Computed values

r²SCAN+U gives VSc2MnO6 (P1) a vibrational free energy F_vib at T = 50 K of 67 meV/atom, a vibrational free energy F_vib at T = 100 K of 66 meV/atom, a vibrational free energy F_vib at T = 200 K of 59 meV/atom, a vibrational free energy F_vib at T = 298 K of 45 meV/atom, a vibrational free energy F_vib at T = 600 K of -35 meV/atom and a vibrational free energy F_vib at T = 1000 K of -197 meV/atom.

r²SCAN+rVV10 predicts that ErSeI (Pmmn) has a vibrational free energy F_vib at T = 50 K of 19 meV/atom, a vibrational free energy F_vib at T = 100 K of 11 meV/atom, a vibrational free energy F_vib at T = 200 K of -19 meV/atom, a vibrational free energy F_vib at T = 298 K of -60 meV/atom, a vibrational free energy F_vib at T = 600 K of -230 meV/atom and a vibrational free energy F_vib at T = 1000 K of -517 meV/atom.